Simulation summary

With SevenNet-0 (machine-learned potential), we obtain for TaBaSbO6 in P312 a bulk modulus of 81 GPa.

Calculations on Sr2HfZrO6 in I4/m with DFT (PBE) yield an energy of mixing from SrHfO3 and SrZrO3 in the I4/mcm structure of 0.071 meV/atom.

Calculations on the (001) surface of pyrite-type PtP2 in Pa-3 (11.4 Å film) with DFT (PBEsol) yield an ionization potential of 5.43 eV.

Calculations on Bi on the Se site (Bi_Se) (next to 3 W) in MoWSe2S2 in P3m1 (1 of 8 replaced) with DFT (PBE) (remark: doubtful: the moment doesn't fit the electron count, so bands are partly filled on this k-mesh) yield a net spin moment of the cell of 0.622 μB and a largest spin moment on one atom of 0.177 μB.

Calculations on the pseudobrookite-type Ti2MgO5(001) surface (film thickness 5.0 Å) with DFT (PBE) yield an electron affinity of 3.25 eV.

Calculations on Pt2STe in R3m with PET-MAD-S 1.6 (machine-learned potential) (remark: doubtful: it includes the strain energy of another functional's geometry) yield a formation energy of -0.32 eV per atom.

Calculations on the Ta2O5(010) surface in Cmmm (film thickness 19.5 Å) with DFT (r2SCAN) yield a surface energy of 0.79 J/m².

Calculations on Cu substituting for Hf in monoclinic HfO2 in P21/c (1 in 8) with revPBE yield a net spin moment of the cell of 1.005 μB and a largest spin moment on one atom of 0.356 μB.

Calculations on NbW3Se3S5 in Pm with PET-OMAD-S (machine-learned potential) (remark: doubtful: it includes the strain energy of another functional's geometry) yield an energy of mixing from NbW3Se8 and NbW3S8 in the Pm structure of -4.409 meV/atom.

With DFT (r2SCAN), we obtain for Sn substituting for Ga (site 2 of 4) in Ga4Al2As5N in Pm (1 in 8) a substitution energy of 1.33 eV.

Calculations on the ZrOSe(100) surface in P4/nmm (film thickness 5.5 Å) with DFT (PBEsol) yield an ionization potential of 4.84 eV.

With PET-OMAD-S (machine-learned potential), we obtain for the Ag(0001) surface in R-3m (film thickness 21.0 Å) a surface energy of 0.97 J/m². Measurements on Ag (Fm-3m) find a mean surface energy of 1.14 J/m².